Compound; Case; Functional; Remark; Result
silicon on the Al sublattice at the Σ3 (112)[1-10] symmetric tilt grain boundary in RuAl with the CsCl structure; solute concentration per unit boundary area: 2.29 nm⁻²; r²SCAN + Landauer transport; "this method missed its lab check on pure metals' clean boundaries; the solute hardly binds there; the solute's site lies off the boundary plane; may not be converged"; "segregation-induced change in GB specific resistance 0.017 fΩ m²; RA 0.673 fΩ m²; mean electron reflectance 47.9 %; Landauer–Büttiker conductance per unit area 0.7123 ×10¹⁵ S/m²"
interstitial H at the Σ3 (112)[1-10] symmetric tilt grain boundary in L12 Al3Sc; solute concentration per unit boundary area: 0.61 nm⁻²; PBEsol + Landauer transport; "the same calculation in r2SCAN missed its lab check on pure metals' clean boundaries; may not be converged"; "segregation-induced change in GB specific resistance 0.020 fΩ m²; RA 1.75 fΩ m²; mean electron reflectance 49.7 %; Landauer–Büttiker conductance per unit area 0.2836 ×10¹⁵ S/m²"
rhodium on the aluminum sublattice at the asymmetric Σ75 boundary between (3 -4 0) and (2 -11 10) grains of CsCl-type RhAl misoriented by 52.2°; 3.01 antisites per square nanometer, most stable of the structures examined; r²SCAN + Landauer transport; "this method missed its lab check on pure metals' clean boundaries; includes any change in the boundary's own structure"; segregation-induced change in GB specific resistance -0.45 fΩ m²
Mo at the [1-10]-tilt Σ11 (113) symmetric grain boundary in fcc Ir; taking the place of iridium atoms, 2.72 solute atoms per square nanometre; LAK + Landauer transport; "the same calculation in r2SCAN missed its lab check on pure metals' clean boundaries; the solute hardly binds there; the solute's site lies off the boundary plane; may not be converged"; "segregation-induced change in GB specific resistance 0.125 fΩ m²; RA 0.423 fΩ m²; mean electron reflectance 45.9 %; Landauer–Büttiker conductance per unit area 1.085 ×10¹⁵ S/m²"
O at the Σ13 (320)[001] symmetric tilt grain boundary in fcc Cu; interstitial, 4.34 solute atoms per nm²; r²SCAN + Landauer transport; "this method missed its lab check on pure metals' clean boundaries; the solute changed the boundary's structure; may not be converged"; "segregation-induced change in GB specific resistance 0.622 fΩ m²; RA 0.740 fΩ m²; mean electron reflectance 46.3 %; Landauer–Büttiker conductance per unit area 0.6259 ×10¹⁵ S/m²"
Cu solute at the (10-13)[1-210] STGB in hcp Ru; taking the place of ruthenium atoms, 2.25 solute atoms per square nanometre; PBEsol + Landauer transport; "the same calculation in r2SCAN missed its lab check on pure metals' clean boundaries; may not be converged"; "segregation-induced change in GB specific resistance 0.096 fΩ m²; RA 0.416 fΩ m²; mean electron reflectance 42.1 %; Landauer–Büttiker conductance per unit area 1.011 ×10¹⁵ S/m²"
phosphorus at a Σ5 (001) twist grain boundary in face-centered cubic rhodium; interstitial occupancy, solute areal density of 1.38×10¹⁴ cm⁻²; PBEsol + Landauer transport; "the same calculation in r2SCAN missed its lab check on pure metals' clean boundaries; the solute changed the boundary's structure; the functionals differ widely on the added resistance; may not be converged"; "segregation-induced change in GB specific resistance 0.010 fΩ m²; RA 0.431 fΩ m²; mean electron reflectance 50.5 %; Landauer–Büttiker conductance per unit area 1.172 ×10¹⁵ S/m²"
N-decorated Σ5 (210)[001] symmetric tilt grain boundary in bcc Mo; interstitial occupancy, solute areal density of 1.13×10¹⁴ cm⁻²; PBEsol + Landauer transport; "the same calculation in r2SCAN missed its lab check on pure metals' clean boundaries; may not be converged"; "segregation-induced change in GB specific resistance 0.029 fΩ m²; RA 0.937 fΩ m²; mean electron reflectance 54.0 %; Landauer–Büttiker conductance per unit area 0.5763 ×10¹⁵ S/m²"
Mo on Ti sites of the (011) twin boundary in the C54 polymorph of TiSi2; 0.88 solute atoms nm⁻², cell setting with a shortest and c longest; LAK + Landauer transport; "the same calculation in r2SCAN missed its lab check on pure metals' clean boundaries; the solute hardly binds there; the solute's site lies off the boundary plane; may not be converged"; "segregation-induced change in GB specific resistance 0.157 fΩ m²; RA 0.971 fΩ m²; mean electron reflectance 37.4 %; Landauer–Büttiker conductance per unit area 0.3853 ×10¹⁵ S/m²"
C-decorated Σ3 (111)[1-10] STGB of BCC W; interstitial occupancy, solute areal density of 2.87×10¹⁴ cm⁻²; LAK + Landauer transport; "the same calculation in r2SCAN missed its lab check on pure metals' clean boundaries; the functionals differ widely on the added resistance; may not be converged"; "segregation-induced change in GB specific resistance -0.12 fΩ m²; RA 1.56 fΩ m²; mean electron reflectance 53.4 %; Landauer–Büttiker conductance per unit area 0.3431 ×10¹⁵ S/m²"
Ni substituting for Cu at the (101)[010] symmetric tilt grain boundary in θ-CuAl2; 4.34 solute atoms per nm²; PBEsol + Landauer transport; "the same calculation in r2SCAN missed its lab check on pure metals' clean boundaries; a lower structure of the clean boundary exists; may not be converged"; "segregation-induced change in GB specific resistance 0.071 fΩ m²; RA 0.709 fΩ m²; mean electron reflectance 41.8 %; Landauer–Büttiker conductance per unit area 0.5892 ×10¹⁵ S/m²"
copper on the Ni sublattice at the Σ3 (112)[1-10] symmetric tilt grain boundary in NiAl with the CsCl structure; solute concentration per unit boundary area: 1.24 nm⁻²; r²SCAN + Landauer transport; "this method missed its lab check on pure metals' clean boundaries; may not be converged"; "segregation-induced change in GB specific resistance 0.007 fΩ m²; RA 0.297 fΩ m²; mean electron reflectance 23.8 %; Landauer–Büttiker conductance per unit area 0.7987 ×10¹⁵ S/m²"
interstitially B-doped (011) twin boundary in MnP-type NiSi; solute concentration per unit boundary area: 1.51 nm⁻²; LAK + Landauer transport; "the same calculation in r2SCAN missed its lab check on pure metals' clean boundaries; may not be converged"; "segregation-induced change in GB specific resistance 0.040 fΩ m²; RA 1.93 fΩ m²; mean electron reflectance 51.8 %; Landauer–Büttiker conductance per unit area 0.2691 ×10¹⁵ S/m²"
C11b MoSi2 (112)[1-10] symmetric tilt GB with Ag on Mo sites; solute concentration per unit boundary area: 1.22 nm⁻²; LAK + Landauer transport; "the same calculation in r2SCAN missed its lab check on pure metals' clean boundaries; may not be converged; sensitive to the cell, as the crystal has few channels"; "segregation-induced change in GB specific resistance -4.3 fΩ m²; RA 12.1 fΩ m²; mean electron reflectance 58.5 %; Landauer–Büttiker conductance per unit area 0.04825 ×10¹⁵ S/m²"